Calculated properties

## O interstitial diffusion within the plane of the Σ5 (310)[001] symmetric tilt GB in CsCl-type RhAl
RPBE results
remark: not checked against measurements
ΔE_seg (reference: same defect in bulk RhAl, negative = segregation favored): -2.57 eV